Calculations on Ra2BaNb2O8 (C2/c) with HSE06 yield a theoretical band gap of 5.83 eV.
Calculations on Ba4ZrO6 (R-3c) with r2SCAN yield a volume of 18.4 A^3/atom.
With AMSET (on r²SCAN's bands), we obtain for α-GeSe (Pnma) (wavelength: 670, thickness: 2500, diameter: 30, bias: 5, gap: HSE06, bands: semilocal) a photodiode electron mobility μn of 157.7 cm²/Vs and a μp in the photodiode of 29.6 cm²/Vs.
Calculations on KInOS (I2_12_12_1) with TASK yield a theoretical Eg^dir − Eg (TASK) of 0.00 eV.
Calculations on ScTeBr (Pmmn) with HSE06 yield a theoretical band gap of 1.19 eV.
With r2SCAN, we obtain for ScGa2RhO6 (P21/m) a compression modulus of 171 GPa.
Calculations on Ca2GeTeO7 (Imma) with G0W0@r²SCAN (with r²SCAN's spin-orbit coupling added) yield a theoretical direct QP gap (G₀W₀+SOC) of 5.01 eV and a theoretical energy difference between the lowest direct and fundamental quasiparticle gaps (G₀W₀ including spin–orbit coupling) of 0.44 eV.
With r2SCAN, we obtain for Ga7Ti2V7O32 (P1) a ΔEf of -2.42 eV/atom.
With perturbation theory (r²SCAN), we obtain for Ag2CuTaTe4 (P-42m) (temperature: 600, bands: hse06, carriers: holes, doping: 19) an electronic dielectric constant supplied to AMSET of 7.0.
With strained cells' levels (r²SCAN, without spin-orbit coupling), we obtain for Cu2AuVSe4 (P3_1) (temperature: 600, bands: hse06, carriers: holes, doping: 19) a hole deformation potential of 0.8 eV.
With r2SCAN, we obtain for antiperovskite Sr3GeO (Pnma) a ΔEf of -1.60 eV/atom.
With r²SCAN+rVV10, we obtain for LiBaBiTe (P4/nmm) a magnetization M of 0.00 μB per atom.
With r2SCAN, we obtain for MgAgGa (Pnma) a volume of 17.9 A^3/atom.
Calculations on Li2InGa2Ge2As (P3m1) with Meep, on r²SCAN+rVV10 with the gap of HSE06 yield a wire-grid polarizer extinction ratio at 365 nm of 55.0 dB and a transmittance of the wire-grid polariser at a wavelength of 365 nm of 59 %.
With r2SCAN, we obtain for LiBi2VO6 (R3) a theoretical band gap of 2.09 eV.
Calculations on Pb7Mn2Si6O21 (R-3) (temperature: 300) with Boltzmann equation in r²SCAN yield a mean relative phonon linewidth at 300 K (r2SCAN) of 4.9 % and a wave-like tunneling fraction of the lattice thermal conductivity at 300 K calculated with r2SCAN of 49 %.
With r²SCAN+rVV10, we obtain for the (101) Ag2Hg surface (Immm) a surface energy per unit area of 0.88 J/m2.
With r2SCAN, we obtain for the (010) CaMg2WN4 surface (Pmn2_1) a surface energy per unit area of 1.11 J/m2.
Calculations on V2SiO4 (Imma) with r²SCAN+U yield a maximum local magnetic moment of 2.17 μ_B, a spontaneous magnetization of 0.00 T and a ferromagnetic stabilization energy relative to the lowest competing magnetic order of -268.4 meV per magnetic atom.
With r²SCAN+D4, we obtain for BNH (Cm) a shear modulus G of 26 GPa and an elastic modulus of 66 GPa.
With r2SCAN, we obtain for B-Gd2O3 a phonon mean free path at which the normalized cumulative κL reaches 0.5 (BTE with r2SCAN, T = 300 K) of 18.7 nm and a four-phonon contribution to the total scattering rate of heat-carrying phonons at 300 K (BTE, r2SCAN) of 16.7 %.
Calculations on GeO2 (I-43m) with HSE06 yield a magnetization M of 0.00 μB per atom.
Calculations on PtTe8 (Fmmm) with r²SCAN+rVV10 yield a ΔEf of -0.10 eV/atom.
With r2SCAN, we obtain for the (110) surface of HgGa2SiSb4 (I-42m) a surface energy per unit area of 0.50 J/m2.
Calculations on Gd5Zn2As3O5 (P3m1) with LAK yield a volume of 18.1 A^3/atom.
Calculations on NaLa2FeO6 (P2_1/c) with r²SCAN+U yield a shear modulus G of 58 GPa and an elastic modulus of 147 GPa.
With r²SCAN+rVV10, we obtain for InGaS2 (Pnma) a volumetric mass density of 4.42 g/cm^3, a decomposition energy ΔEd (compound minus competing phases) of 28 meV per atom and a cohesive energy of 3.67 eV/atom.
With r2SCAN, we obtain for Sc3TiRh4AsTe3 (P-42m) a volume of 19.6 A^3/atom.
With r2SCAN, we obtain for CsBa2LaNi8P8 (P4/nmm) a theoretical band gap of 0.00 eV.
Calculations on Se8S (C2) with derived from AMSET without the carriers' screening of phonons (r²SCAN's bands fitted to HSE06's, with spin-orbit coupling), and from the phonons' Boltzmann equation (r²SCAN+rVV10) yield a peak n-type ZT at 600 K with the lattice thermal conductivity scaled from 300 K of 0.38.
With linear response in r²SCAN, we obtain for Nb4Mo2C5 (C2/m) (spin-orbit: if heavy) a λ of 0.90.
Calculations on the (120) KIn3Cl6 surface (Pmc2_1) with r²SCAN+rVV10 (remark: perhaps lowered by a distortion) yield a surface energy per unit area of 0.08 J/m2.